Relaxed structures from a DFT study of the reaction O-WCl4* + H2O2 → O-WCl3(OOH)* + HCl (co-reactant's ligand exchange; following O-H* + WCl5 → O-WCl4* + HCl; the grafted W is bonded to one O and one OH of the surface) on α-cristobalite SiO2(101) with 4.9 single silanols per nm²

They can include metastable forms and reference structures, such as a clean host or a free molecule. Learned potentials proposed many of the starting structures, and made any amorphous part.

A slab (Cl4H17O66Si32W, net moment 1 μB), relaxed in r2SCAN+rVV10 with the first 40 atoms held:
120
Lattice="12.8567 0 0 -2.0524 12.6918 0 0 0 25" pbc="T T F"
H 7.08 2.814 6
H 3.353 5.987 6
H -0.375 9.16 6
H 8.755 12.333 6
H 1.73 0.184 6.474
H 10.859 3.357 6.474
H 7.132 6.53 6.474
H 3.405 9.703 6.474
O 5.86 1.102 7.332
O 2.133 4.275 7.332
O 11.262 7.448 7.332
O 7.535 10.621 7.332
Si 6.589 2.542 7.355
Si 2.862 5.715 7.355
Si -0.866 8.888 7.355
Si 8.264 12.061 7.355
Si 2.254 0.295 7.843
O 9.267 0.518 7.774
Si 11.383 3.467 7.843
O 5.539 3.691 7.774
Si 7.656 6.64 7.843
O 1.812 6.864 7.774
Si 3.929 9.813 7.843
O 10.941 10.037 7.774
O 0 2.816 7.898
O 9.129 5.989 7.898
O 5.402 9.162 7.898
O 1.675 12.335 7.898
Si 5.232 0.017 8.345
O 2.383 1.84 8.29
Si 1.505 3.19 8.345
O 11.512 5.013 8.29
Si 10.634 6.363 8.345
O 7.785 8.186 8.29
Si 6.907 9.536 8.345
O 4.058 11.358 8.29
O 7.806 2.577 8.414
O 4.078 5.75 8.414
O 0.351 8.923 8.414
O 9.481 12.096 8.414
Si 9.104 1.719 8.848
Si 5.381 4.894 8.85
Si 10.773 11.237 8.848
O 10.409 2.671 8.865
O 6.681 5.851 8.862
Si 1.651 8.064 8.855
O 2.95 9.025 8.863
O -0.773 12.186 8.867
O 5.25 0.626 9.844
O 1.529 3.796 9.843
O 10.668 7.011 9.82
O 6.94 10.198 9.813
O 8.883 1.14 10.338
O 10.517 10.66 10.331
O 5.217 4.324 10.351
O 1.485 7.479 10.353
O 9.291 5.291 11.229
O 5.489 8.503 11.177
Si 6.278 9.913 11.249
Si 4.607 0.418 11.308
O 0.099 2.15 11.309
Si 0.895 3.56 11.308
Si 10.025 6.734 11.269
O 1.718 11.724 11.317
O -0.109 4.777 11.649
O 8.971 7.905 11.621
O 5.248 11.102 11.617
O 3.632 1.653 11.65
Si 9.42 1.316 11.854
Si 5.734 4.553 11.87
Si 1.971 7.694 11.886
Si 11.037 10.816 11.853
O 10.881 0.655 12.005
O -0.349 10.159 11.956
O 7.199 3.923 12.102
O 3.45 7.104 12.133
O 5.852 6.12 12.236
O 2.064 9.273 12.229
O 9.564 2.871 12.259
Si 5 7.484 12.348
Si 1.154 10.593 12.319
O -1.659 12.369 12.277
O 5.78 0.39 12.427
Si 12.405 1.054 12.368
O 2.063 3.575 12.431
Si 8.752 4.263 12.368
O 11.194 6.781 12.384
O 7.435 9.916 12.374
Si 5.066 12.239 12.748
O 8.381 0.542 12.826
Si 3.433 2.792 12.789
O 4.684 3.803 12.835
Si -0.347 5.925 12.772
O 0.933 6.91 12.843
Si 8.741 9.042 12.753
O 10.018 10.03 12.827
O 12.572 1.727 13.837
O 8.969 4.944 13.83
O 5.251 8.212 13.783
O 1.213 11.189 13.837
H 6.148 8.146 14.144
H 9.866 4.9 14.189
O -0.723 5.25 14.202
O 8.364 8.353 14.177
H 4.92 10.547 14.241
O 4.841 11.513 14.207
O 3.359 2.138 14.274
H 8.792 7.523 14.41
H -0.205 4.499 14.506
H -0.08 1.13 14.568
H 2.575 1.634 14.553
H 3.649 11.914 15.177
H 4.466 1.26 15.335
Cl 2.683 9.207 15.549
Cl -0.627 9.432 15.502
W 1.108 10.896 15.683
O 2.842 12.124 15.744
Cl 1.651 0.078 15.805
O 4.997 0.837 16.051
Cl 1.193 10.937 17.953

A slab (Cl4H17O66Si32W, net moment 1 μB), relaxed in r2SCAN+rVV10 with the first 40 atoms held:
120
Lattice="12.8567 0 0 -2.0524 12.6918 0 0 0 25" pbc="T T F"
H 7.08 2.814 6
H 3.353 5.987 6
H -0.375 9.16 6
H 8.755 12.333 6
H 1.73 0.184 6.474
H 10.859 3.357 6.474
H 7.132 6.53 6.474
H 3.405 9.703 6.474
O 5.86 1.102 7.332
O 2.133 4.275 7.332
O 11.262 7.448 7.332
O 7.535 10.621 7.332
Si 6.589 2.542 7.355
Si 2.862 5.715 7.355
Si -0.866 8.888 7.355
Si 8.264 12.061 7.355
Si 2.254 0.295 7.843
O 9.267 0.518 7.774
Si 11.383 3.467 7.843
O 5.539 3.691 7.774
Si 7.656 6.64 7.843
O 1.812 6.864 7.774
Si 3.929 9.813 7.843
O 10.941 10.037 7.774
O 0 2.816 7.898
O 9.129 5.989 7.898
O 5.402 9.162 7.898
O 1.675 12.335 7.898
Si 5.232 0.017 8.345
O 2.383 1.84 8.29
Si 1.505 3.19 8.345
O 11.512 5.013 8.29
Si 10.634 6.363 8.345
O 7.785 8.186 8.29
Si 6.907 9.536 8.345
O 4.058 11.358 8.29
O 7.806 2.577 8.414
O 4.078 5.75 8.414
O 0.351 8.923 8.414
O 9.481 12.096 8.414
Si 9.107 1.72 8.849
Si 10.772 11.238 8.845
O 10.409 2.674 8.865
Si 5.38 4.893 8.852
O 6.68 5.85 8.861
Si 1.652 8.062 8.854
O 2.948 9.028 8.864
O -0.77 12.181 8.869
O 1.541 3.83 9.822
O 10.684 7.016 9.817
O 6.941 10.201 9.814
O 5.211 0.609 9.854
O 8.914 1.143 10.345
O 5.222 4.31 10.35
O 1.496 7.466 10.349
O 10.49 10.669 10.327
O 9.316 5.288 11.216
O 5.524 8.505 11.198
O 0.229 2.106 11.285
Si 0.941 3.56 11.292
Si 10.055 6.725 11.268
Si 6.316 9.911 11.266
Si 4.653 0.444 11.359
O 1.802 11.729 11.484
O -0.125 4.725 11.644
O 9.003 7.893 11.632
O 3.673 1.656 11.745
O 5.292 11.095 11.67
Si 9.499 1.327 11.845
O -0.318 10.128 11.835
Si 11.066 10.801 11.828
Si 5.764 4.537 11.863
Si 1.999 7.647 11.88
O 10.972 0.694 11.975
O 7.232 3.9 12.073
O 3.487 7.074 12.11
O 5.902 6.108 12.206
O 2.082 9.224 12.247
O 9.615 2.881 12.255
Si 5.035 7.459 12.345
Si 1.155 10.528 12.327
O -1.594 12.339 12.282
O 5.901 0.471 12.392
Si 12.5 1.045 12.366
O 2.127 3.661 12.378
Si 8.778 4.258 12.353
O 11.228 6.762 12.381
O 7.494 9.919 12.371
O 8.497 0.529 12.837
Si 3.44 2.839 12.844
Si -0.328 5.879 12.765
O 0.966 6.85 12.831
Si 8.789 9.034 12.761
O 10.085 10.002 12.833
Si 5.146 12.278 12.754
O 4.735 3.808 12.863
O -0.238 1.704 13.842
O 8.978 4.944 13.816
O 5.273 8.151 13.797
O 1.021 10.964 13.905
H 9.872 4.891 14.182
O -0.701 5.211 14.199
H 6.172 8.106 14.151
O 8.411 8.35 14.187
O 4.864 11.634 14.245
O 3.089 2.289 14.31
H 0.425 1.335 14.441
H 8.813 7.501 14.397
H 4.9 10.671 14.35
H -0.227 4.415 14.462
H 3.748 1.934 14.922
H 3.576 12.144 14.964
O 2.644 12.458 15.219
Cl 2.885 9.355 15.58
W 1.146 10.905 15.732
O 4.911 0.938 16.026
Cl -0.489 12.562 15.984
Cl -0.33 9.277 16.236
H 4.69 0.589 16.917
Cl 1.89 11.423 17.883

A slab (Cl4H17O66Si32W, net moment 1 μB), relaxed in r2SCAN+rVV10 with the first 40 atoms held:
120
Lattice="12.8567 0 0 -2.0524 12.6918 0 0 0 25" pbc="T T F"
H 7.08 2.814 6
H 3.353 5.987 6
H -0.375 9.16 6
H 8.755 12.333 6
H 1.73 0.184 6.474
H 10.859 3.357 6.474
H 7.132 6.53 6.474
H 3.405 9.703 6.474
O 5.86 1.102 7.332
O 2.133 4.275 7.332
O 11.262 7.448 7.332
O 7.535 10.621 7.332
Si 6.589 2.542 7.355
Si 2.862 5.715 7.355
Si -0.866 8.888 7.355
Si 8.264 12.061 7.355
Si 2.254 0.295 7.843
O 9.267 0.518 7.774
Si 11.383 3.467 7.843
O 5.539 3.691 7.774
Si 7.656 6.64 7.843
O 1.812 6.864 7.774
Si 3.929 9.813 7.843
O 10.941 10.037 7.774
O 0 2.816 7.898
O 9.129 5.989 7.898
O 5.402 9.162 7.898
O 1.675 12.335 7.898
Si 5.232 0.017 8.345
O 2.383 1.84 8.29
Si 1.505 3.19 8.345
O 11.512 5.013 8.29
Si 10.634 6.363 8.345
O 7.785 8.186 8.29
Si 6.907 9.536 8.345
O 4.058 11.358 8.29
O 7.806 2.577 8.414
O 4.078 5.75 8.414
O 0.351 8.923 8.414
O 9.481 12.096 8.414
Si 9.103 1.72 8.843
Si 10.776 11.24 8.848
O 10.409 2.672 8.864
Si 5.38 4.892 8.851
O 6.68 5.848 8.863
Si 1.65 8.065 8.857
O 2.951 9.021 8.865
O -0.772 12.188 8.866
O 5.261 0.619 9.848
O 1.546 3.815 9.832
O 10.667 7.009 9.822
O 6.931 10.172 9.824
O 8.873 1.138 10.324
O 5.207 4.303 10.347
O 10.54 10.686 10.346
O 1.458 7.503 10.362
O 0.106 2.133 11.235
O 9.245 5.319 11.226
O 5.481 8.506 11.244
Si 4.641 0.375 11.315
Si 0.89 3.549 11.277
Si 10.014 6.742 11.269
Si 6.266 9.922 11.27
O 1.762 11.669 11.297
O -0.127 4.75 11.623
O 8.991 7.935 11.625
O 5.257 11.134 11.602
O 3.629 1.589 11.66
Si 9.413 1.332 11.834
Si 5.717 4.523 11.87
Si 1.946 7.669 11.9
Si 11.038 10.851 11.873
O 10.876 0.662 11.971
O -0.345 10.205 12.011
O 7.185 3.902 12.108
O 3.423 7.069 12.108
O 9.579 2.894 12.213
O 5.818 6.088 12.234
Si 12.388 1.09 12.331
O 2.033 9.235 12.317
Si 1.175 10.591 12.339
O -1.668 12.402 12.324
O 2.05 3.541 12.408
Si 8.737 4.265 12.356
O 11.183 6.754 12.388
Si 4.968 7.454 12.372
O 7.434 9.925 12.384
O 5.781 0.345 12.459
O 8.38 0.591 12.818
Si 3.405 2.747 12.766
O 4.671 3.744 12.834
Si -0.367 5.879 12.763
O 0.913 6.864 12.846
Si 8.743 9.064 12.763
O 10.011 10.068 12.84
Si 5.104 12.23 12.794
O 12.535 1.841 13.766
O 8.959 4.925 13.826
O 5.134 8.101 13.848
O 1.308 11.269 13.835
O 3.154 2.077 14.245
H 9.862 4.892 14.17
O -0.73 5.157 14.175
H 6.031 8.215 14.189
O 8.398 8.372 14.19
O 5.109 11.538 14.245
H -0.339 4.292 14.34
H 8.804 7.525 14.399
H 4.552 10.779 14.444
H 12.619 1.253 14.535
H 3.945 1.806 14.741
H 2.133 0.895 14.914
Cl -0.651 9.758 15.372
H -1.609 11.709 15.432
O 1.946 0.164 15.577
O -1.546 12.676 15.625
W 1.245 11.168 15.692
Cl 2.76 9.484 15.79
Cl 4.889 0.147 16.012
Cl 0.71 11.176 17.907

A slab (Cl4H17O66Si32W, net moment 1 μB), relaxed in r2SCAN+rVV10 with the first 40 atoms held:
120
Lattice="12.8567 0 0 -2.0524 12.6918 0 0 0 25" pbc="T T F"
H 7.08 2.814 6
H 3.353 5.987 6
H -0.375 9.16 6
H 8.755 12.333 6
H 1.73 0.184 6.474
H 10.859 3.357 6.474
H 7.132 6.53 6.474
H 3.405 9.703 6.474
O 5.86 1.102 7.332
O 2.133 4.275 7.332
O 11.262 7.448 7.332
O 7.535 10.621 7.332
Si 6.589 2.542 7.355
Si 2.862 5.715 7.355
Si -0.866 8.888 7.355
Si 8.264 12.061 7.355
Si 2.254 0.294 7.843
O 9.266 0.518 7.774
Si 11.383 3.467 7.843
O 5.539 3.691 7.774
Si 7.656 6.64 7.843
O 1.812 6.864 7.774
Si 3.929 9.813 7.843
O 10.942 10.037 7.774
O 0 2.816 7.898
O 9.129 5.989 7.898
O 5.402 9.162 7.898
O 1.675 12.335 7.898
Si 5.232 0.017 8.345
O 2.383 1.84 8.29
Si 1.505 3.19 8.345
O 11.512 5.013 8.29
Si 10.634 6.363 8.345
O 7.785 8.186 8.29
Si 6.907 9.536 8.345
O 4.058 11.358 8.29
O 7.806 2.577 8.414
O 4.078 5.75 8.414
O 0.351 8.923 8.414
O 9.48 12.096 8.414
Si 1.649 8.063 8.846
Si 9.105 1.718 8.861
O 10.408 2.673 8.865
Si 5.376 4.89 8.855
O 6.679 5.846 8.864
O 2.95 9.022 8.865
Si 10.787 11.238 8.857
O -0.775 12.201 8.861
O 5.227 0.685 9.818
O 1.5 3.866 9.8
O 10.645 7.005 9.824
O 6.922 10.182 9.82
O 1.436 7.462 10.328
O 8.92 1.16 10.371
O 5.177 4.311 10.352
O 10.674 10.659 10.366
O 0.048 2.222 11.242
Si 0.818 3.647 11.236
Si 4.569 0.48 11.273
O 9.197 5.351 11.256
Si 9.977 6.772 11.27
O 5.486 8.525 11.266
Si 6.274 9.936 11.272
O 1.711 11.761 11.253
O -0.203 4.851 11.566
O 8.963 7.985 11.605
O 5.25 11.143 11.606
O 3.571 1.685 11.655
Si 9.386 1.366 11.915
Si 5.653 4.542 11.886
Si 1.929 7.684 11.851
Si -1.749 10.917 11.911
O 7.119 3.919 12.128
O 3.397 7.063 12.076
O 2.07 9.27 12.149
O 10.864 0.78 12.169
O 5.793 6.11 12.228
O -1.664 12.492 12.233
O 9.48 2.93 12.303
O 2.003 3.718 12.324
O -0.275 10.348 12.281
O 5.751 0.435 12.374
Si 12.412 1.174 12.387
Si 8.657 4.316 12.391
O 11.133 6.82 12.399
Si 4.935 7.467 12.369
O 7.456 9.985 12.369
Si 1.299 10.657 12.354
Si -0.404 5.951 12.743
Si 8.777 9.128 12.741
Si 5.008 12.27 12.736
Si 3.289 2.848 12.761
O 0.873 6.943 12.824
O 10.044 10.123 12.83
O 8.337 0.553 12.857
O 4.595 3.795 12.858
O -0.189 1.844 13.846
O 8.842 5.027 13.846
O 5.181 8.1 13.836
O 1.838 11.29 13.791
H 0.733 1.854 14.148
O 4.643 11.463 14.148
O 2.782 2.23 14.171
H 9.736 5.012 14.214
O -0.743 5.221 14.153
H 8.472 7.468 14.222
O 8.503 8.432 14.19
H -0.32 4.379 14.349
H 4.411 8.301 14.398
H 5.387 10.882 14.54
H 3.421 1.774 14.745
H 6.95 9.348 14.789
O 7.61 11.101 15.14
O 6.547 10.125 15.235
Cl 2.667 8.975 15.389
W 2.766 11.357 15.397
Cl 5.155 0.98 15.53
H 7.926 11.106 16.055
Cl 0.914 11.466 16.691
Cl 4.26 11.125 17.114

A slab (Cl3H16O66Si32W, net moment 1 μB), relaxed in r2SCAN+rVV10 with the first 40 atoms held:
118
Lattice="12.8567 0 0 -2.0524 12.6918 0 0 0 25" pbc="T T F"
H 7.08 2.814 6
H 3.353 5.987 6
H -0.375 9.16 6
H 8.755 12.333 6
H 1.73 0.184 6.474
H 10.859 3.357 6.474
H 7.132 6.53 6.474
H 3.405 9.703 6.474
O 5.86 1.102 7.332
O 2.133 4.275 7.332
O 11.262 7.448 7.332
O 7.535 10.621 7.332
Si 6.589 2.542 7.355
Si 2.862 5.715 7.355
Si -0.866 8.888 7.355
Si 8.264 12.061 7.355
Si 2.254 0.295 7.843
O 9.267 0.518 7.774
Si 11.383 3.467 7.843
O 5.539 3.691 7.774
Si 7.656 6.64 7.843
O 1.812 6.864 7.774
Si 3.929 9.813 7.843
O 10.941 10.037 7.774
O 0 2.816 7.898
O 9.129 5.989 7.898
O 5.402 9.162 7.898
O 1.675 12.335 7.898
Si 5.232 0.017 8.345
O 2.383 1.84 8.29
Si 1.505 3.19 8.345
O 11.512 5.013 8.29
Si 10.634 6.363 8.345
O 7.785 8.186 8.29
Si 6.907 9.536 8.345
O 4.058 11.358 8.29
O 7.806 2.577 8.414
O 4.078 5.75 8.414
O 0.351 8.923 8.414
O 9.481 12.096 8.414
Si 1.651 8.063 8.848
Si 9.103 1.715 8.862
O 10.406 2.671 8.865
Si 5.379 4.895 8.855
O 6.682 5.849 8.862
O 2.949 9.025 8.863
Si 10.783 11.237 8.854
O -0.776 12.197 8.862
O 5.214 0.687 9.812
O 1.501 3.825 9.826
O 10.638 6.997 9.828
O 6.953 10.212 9.803
O 1.47 7.461 10.335
O 8.9 1.141 10.366
O 5.196 4.355 10.366
O 10.63 10.649 10.354
O 5.461 8.538 11.148
Si 6.251 9.95 11.222
O 1.628 11.796 11.231
Si 4.521 0.494 11.252
O -0.006 2.226 11.278
Si 0.81 3.627 11.268
O 9.21 5.336 11.283
Si 9.97 6.768 11.275
O 5.21 11.145 11.537
O 3.567 1.734 11.619
O -0.179 4.867 11.577
O 8.945 7.977 11.594
Si 9.344 1.327 11.918
Si 5.65 4.596 11.906
Si 1.934 7.73 11.863
Si 11.053 10.896 11.901
O 3.411 7.155 12.148
O 2.046 9.321 12.122
O 10.823 0.746 12.179
O 7.108 3.973 12.179
O -0.332 10.312 12.243
O -1.703 12.471 12.226
O 9.43 2.889 12.309
O 5.788 6.167 12.269
Si 4.959 7.545 12.337
Si 1.228 10.684 12.334
O 5.703 0.431 12.351
Si 12.37 1.149 12.401
O 1.962 3.66 12.398
Si 8.663 4.305 12.422
O 11.131 6.833 12.4
O 7.392 9.973 12.365
Si -0.395 5.979 12.741
Si 8.713 9.111 12.732
Si 4.942 12.242 12.695
Si 3.308 2.848 12.783
O 4.567 3.86 12.847
O 0.876 6.979 12.823
O 9.982 10.11 12.823
O 8.297 0.491 12.852
O 5.224 8.346 13.739
O 1.696 11.314 13.775
O -0.242 1.781 13.877
O 8.914 4.977 13.882
H 4.795 10.357 13.983
O 4.493 11.29 14.009
H 6.105 8.248 14.13
H 0.661 1.738 14.22
O 2.961 2.177 14.207
H 9.821 4.937 14.214
O -0.741 5.267 14.161
O 8.336 8.413 14.153
H -0.216 4.511 14.44
H 8.773 7.59 14.393
H 3.665 1.708 14.697
O 6.234 1.188 14.952
O 4.912 0.649 15.31
W 2.665 11.422 15.364
Cl 2.589 9.09 15.54
H 6.714 0.993 15.778
Cl 0.916 11.717 16.758
Cl 4.354 11.443 16.957

A slab (Cl3H16O66Si32W, net moment 1 μB), relaxed in r2SCAN+rVV10 with the first 40 atoms held:
118
Lattice="12.8567 0 0 -2.0524 12.6918 0 0 0 25" pbc="T T F"
H 7.08 2.814 6
H 3.353 5.987 6
H -0.375 9.16 6
H 8.755 12.333 6
H 1.73 0.184 6.474
H 10.859 3.357 6.474
H 7.132 6.53 6.474
H 3.405 9.703 6.474
O 5.86 1.102 7.332
O 2.133 4.275 7.332
O 11.262 7.448 7.332
O 7.535 10.621 7.332
Si 6.589 2.542 7.355
Si 2.862 5.715 7.355
Si -0.866 8.888 7.355
Si 8.264 12.061 7.355
Si 2.254 0.295 7.843
O 9.267 0.518 7.774
Si 11.383 3.467 7.843
O 5.539 3.691 7.774
Si 7.656 6.64 7.843
O 1.812 6.864 7.774
Si 3.929 9.813 7.843
O 10.941 10.037 7.774
O 0 2.816 7.898
O 9.129 5.989 7.898
O 5.402 9.162 7.898
O 1.675 12.335 7.898
Si 5.232 0.017 8.345
O 2.383 1.84 8.29
Si 1.505 3.19 8.345
O 11.512 5.013 8.29
Si 10.634 6.363 8.345
O 7.785 8.186 8.29
Si 6.907 9.536 8.345
O 4.058 11.358 8.29
O 7.806 2.577 8.414
O 4.078 5.75 8.414
O 0.351 8.923 8.414
O 9.481 12.096 8.414
Si 9.105 1.719 8.857
O 10.406 2.675 8.863
Si 5.378 4.89 8.851
O 6.678 5.849 8.862
Si 1.655 8.062 8.852
O 2.948 9.029 8.86
Si 10.784 11.238 8.855
O -0.776 12.198 8.861
O 5.21 0.693 9.812
O 1.49 3.855 9.81
O 10.632 7.013 9.822
O 6.929 10.187 9.817
O 5.193 4.288 10.339
O 1.511 7.456 10.342
O 8.918 1.149 10.362
O 10.639 10.658 10.359
Si 0.786 3.692 11.248
Si 6.221 10.012 11.248
Si 4.509 0.548 11.254
O -0.022 2.288 11.277
O 9.129 5.428 11.278
Si 9.935 6.833 11.262
O 5.389 8.629 11.276
O 1.609 11.858 11.267
O -0.203 4.934 11.546
O 5.23 11.264 11.505
O 3.547 1.792 11.592
O 8.943 8.077 11.557
Si 9.362 1.401 11.903
Si 5.64 4.584 11.869
Si 1.933 7.766 11.879
Si 11.052 10.946 11.903
O 5.769 6.168 12.114
O 2.026 9.369 12.07
O 10.825 0.805 12.207
O 9.463 2.975 12.23
O 7.095 3.971 12.187
O -1.703 12.527 12.186
O 3.391 7.19 12.253
O -0.342 10.363 12.279
Si 1.222 10.723 12.349
O 5.687 0.512 12.364
Si 12.377 1.204 12.401
O 1.951 3.748 12.364
Si 8.644 4.356 12.403
O 11.086 6.876 12.399
Si 4.959 7.531 12.398
O 7.369 10.043 12.389
Si -0.427 6.032 12.723
Si 8.703 9.184 12.72
Si 4.955 12.347 12.67
O 8.286 0.621 12.849
Si 3.274 2.905 12.752
O 4.556 3.885 12.847
O 0.832 7.042 12.813
O 9.966 10.185 12.832
O 1.696 11.34 13.804
O -0.206 1.822 13.876
O 8.899 4.997 13.875
O 5.349 8.091 13.873
O 4.551 11.494 14.035
O -0.766 5.301 14.136
H 6.299 8.099 14.078
O 8.332 8.448 14.126
H 0.713 1.819 14.182
O 2.851 2.226 14.157
H 9.806 4.952 14.206
H -0.225 4.558 14.421
H 8.839 7.675 14.395
H 5.207 10.917 14.479
H 3.515 1.786 14.715
Cl 2.527 8.887 15.198
W 2.662 11.263 15.39
H 4.62 9.175 15.722
Cl 5.104 0.855 15.758
O 5.158 9.935 16.067
O 4.149 10.836 16.474
Cl 0.973 11.249 16.885

A slab (Cl3H16O66Si32W, net moment 1 μB), relaxed in r2SCAN+rVV10 with the first 40 atoms held:
118
Lattice="12.8567 0 0 -2.0524 12.6918 0 0 0 25" pbc="T T F"
H 7.08 2.814 6
H 3.353 5.987 6
H -0.375 9.16 6
H 8.755 12.333 6
H 1.73 0.184 6.474
H 10.859 3.357 6.474
H 7.132 6.53 6.474
H 3.405 9.703 6.474
O 5.86 1.102 7.332
O 2.133 4.275 7.332
O 11.262 7.448 7.332
O 7.535 10.621 7.332
Si 6.589 2.542 7.355
Si 2.862 5.715 7.355
Si -0.866 8.888 7.355
Si 8.264 12.061 7.355
Si 2.254 0.295 7.843
O 9.267 0.518 7.774
Si 11.383 3.467 7.843
O 5.539 3.691 7.774
Si 7.656 6.64 7.843
O 1.812 6.864 7.774
Si 3.929 9.813 7.843
O 10.941 10.037 7.774
O 0 2.816 7.898
O 9.129 5.989 7.898
O 5.402 9.162 7.898
O 1.675 12.335 7.898
Si 5.232 0.017 8.345
O 2.383 1.84 8.29
Si 1.505 3.19 8.345
O 11.512 5.013 8.29
Si 10.634 6.363 8.345
O 7.785 8.186 8.29
Si 6.907 9.536 8.345
O 4.058 11.358 8.29
O 7.806 2.577 8.414
O 4.078 5.75 8.414
O 0.351 8.923 8.414
O 9.481 12.096 8.414
Si 1.647 8.064 8.847
Si 9.103 1.716 8.865
O 10.407 2.67 8.865
Si 5.377 4.895 8.859
O 6.683 5.845 8.863
O 2.951 9.02 8.866
Si 10.784 11.238 8.852
O -0.775 12.199 8.861
O 5.223 0.676 9.819
O 1.51 3.84 9.816
O 10.633 6.993 9.83
O 6.989 10.181 9.815
O 1.422 7.481 10.334
O 8.902 1.151 10.374
O 5.173 4.369 10.375
O 10.644 10.655 10.353
O 0.008 2.213 11.238
Si 0.815 3.618 11.249
O 5.505 8.486 11.155
Si 6.307 9.892 11.237
O 1.686 11.742 11.24
Si 4.556 0.454 11.266
O 9.232 5.313 11.289
Si 9.98 6.754 11.284
O 5.253 11.089 11.52
O -0.182 4.843 11.572
O 8.951 7.954 11.621
O 3.581 1.671 11.652
Si 9.349 1.322 11.929
Si 5.632 4.577 11.918
Si 1.92 7.695 11.857
Si 11.064 10.909 11.898
O 3.398 7.088 12.047
O 7.1 3.96 12.146
O 10.836 0.756 12.176
O 2.043 9.277 12.19
O -0.321 10.319 12.245
O -1.682 12.484 12.224
O 9.412 2.877 12.349
O 5.75 6.134 12.346
Si 4.928 7.521 12.326
O 5.75 0.381 12.356
Si 12.384 1.16 12.383
O 1.978 3.644 12.366
Si 8.648 4.299 12.422
O 11.154 6.82 12.394
O 7.421 9.914 12.4
Si 1.241 10.658 12.35
Si -0.394 5.944 12.747
Si 4.986 12.178 12.675
Si 3.297 2.811 12.781
O 0.888 6.933 12.836
Si 8.768 9.084 12.78
O 9.993 10.139 12.817
O 8.316 0.453 12.855
O 4.575 3.798 12.861
O 5.141 8.409 13.669
O -0.217 1.828 13.843
O 1.695 11.317 13.799
O 8.833 5 13.879
H 4.891 10.27 13.885
O 4.563 11.199 13.988
H 0.696 1.799 14.169
O 2.873 2.159 14.198
H 9.732 5.029 14.233
O -0.738 5.213 14.156
O 8.654 8.407 14.239
H -0.327 4.363 14.346
H 8.422 7.475 14.288
H 4.928 8.061 14.57
H 3.544 1.66 14.697
O 2.912 9.334 15.076
W 2.728 11.007 15.334
Cl 5.254 0.691 15.488
O 4.462 7.732 16.16
H 4.552 8.583 16.642
Cl 0.999 11.039 16.749
Cl 4.368 10.878 17.022

A slab (Cl3H16O66Si32W, net moment 1 μB), relaxed in r2SCAN+rVV10 with the first 40 atoms held:
118
Lattice="12.8567 0 0 -2.0524 12.6918 0 0 0 25" pbc="T T F"
H 7.08 2.814 6
H 3.353 5.987 6
H -0.375 9.16 6
H 8.755 12.333 6
H 1.73 0.184 6.474
H 10.859 3.357 6.474
H 7.132 6.53 6.474
H 3.405 9.703 6.474
O 5.86 1.102 7.332
O 2.133 4.275 7.332
O 11.262 7.448 7.332
O 7.535 10.621 7.332
Si 6.589 2.542 7.355
Si 2.862 5.715 7.355
Si -0.866 8.888 7.355
Si 8.264 12.061 7.355
Si 2.254 0.294 7.843
O 9.266 0.518 7.774
Si 11.383 3.467 7.843
O 5.539 3.691 7.774
Si 7.656 6.64 7.843
O 1.812 6.864 7.774
Si 3.929 9.813 7.843
O 10.942 10.037 7.774
O 0 2.816 7.898
O 9.129 5.989 7.898
O 5.402 9.162 7.898
O 1.675 12.335 7.898
Si 5.232 0.017 8.345
O 2.383 1.84 8.29
Si 1.505 3.19 8.345
O 11.512 5.013 8.29
Si 10.634 6.363 8.345
O 7.785 8.186 8.29
Si 6.907 9.536 8.345
O 4.058 11.358 8.29
O 7.806 2.577 8.414
O 4.078 5.75 8.414
O 0.351 8.923 8.414
O 9.48 12.096 8.414
Si 1.645 8.062 8.844
Si 9.104 1.717 8.863
O 10.407 2.671 8.865
Si 5.377 4.895 8.86
O 6.682 5.846 8.863
O 2.951 9.017 8.867
Si 10.786 11.238 8.857
O -0.776 12.201 8.86
O 5.219 0.676 9.82
O 1.513 3.848 9.811
O 10.632 6.995 9.828
O 6.986 10.168 9.822
O 1.396 7.459 10.318
O 8.902 1.151 10.37
O 5.176 4.376 10.38
O 10.667 10.662 10.362
O 0.024 2.203 11.222
Si 0.816 3.616 11.24
O 5.506 8.488 11.192
Si 6.306 9.896 11.25
Si 4.561 0.456 11.273
O 9.213 5.328 11.283
Si 9.974 6.762 11.281
O 1.703 11.739 11.259
O 5.261 11.104 11.52
O -0.199 4.827 11.563
O 8.955 7.969 11.618
O 3.579 1.669 11.662
Si 1.897 7.669 11.838
Si 9.359 1.334 11.919
Si 5.63 4.584 11.926
Si 11.089 10.914 11.911
O 3.374 7.046 12.009
O 10.845 0.765 12.16
O 7.097 3.967 12.159
O 2.047 9.247 12.159
O -1.671 12.489 12.24
O 9.421 2.892 12.329
Si 4.885 7.51 12.324
O -0.296 10.332 12.27
O 5.762 0.41 12.357
Si 12.393 1.164 12.376
O 1.979 3.652 12.356
Si 8.648 4.308 12.42
O 5.739 6.142 12.359
O 11.145 6.809 12.395
O 7.415 9.91 12.42
Si 1.277 10.641 12.366
Si -0.408 5.922 12.743
Si 4.998 12.2 12.671
Si 3.293 2.816 12.781
O 0.875 6.909 12.828
Si 8.778 9.092 12.785
O 10.002 10.147 12.816
O 8.329 0.473 12.85
O 4.573 3.8 12.866
O 4.99 8.38 13.705
O -0.223 1.86 13.827
O 1.803 11.252 13.798
O 8.841 4.999 13.879
H 4.925 10.341 13.94
O 4.584 11.26 13.997
O -0.745 5.178 14.146
H 0.675 1.798 14.185
O 2.852 2.181 14.202
H 9.744 5.045 14.222
O 8.677 8.415 14.243
H -0.391 4.293 14.289
H 8.396 7.498 14.306
H 4.322 8.219 14.394
H 3.507 1.718 14.748
W 2.728 11.241 15.411
Cl 2.513 8.841 15.518
Cl 5.273 0.825 15.59
O 4.378 10.9 16.38
Cl 0.709 11.485 16.481
O 3.442 10.901 17.476
H 3.261 9.945 17.601
